When NaLuHgF6 (space group P3) is calculated with PBE0, the calculated Eg (direct) is 6.26 eV, the bandgap calculated with spin–orbit coupling (SOC) is 5.87 eV, the density ρ is 7.70 g cm⁻³ and the formation energy ΔEcp relative to the most competing phases is 6 meV/atom.